{"compound": "ScGe2", "space_group": "No. 63", "method": "PBEsol", "calculated density [g/cm3]": 5.92, "energy above the lowest-energy combination of other phases [meV per atom]": -35, "density of states at the Fermi energy [per eV per atom]": 0.37}
{"compound": "Ti5Sc3BiO16", "space_group": "No. 12", "method": "r2SCAN", "shear modulus [GPa]": 51, "tensile modulus [GPa]": 131}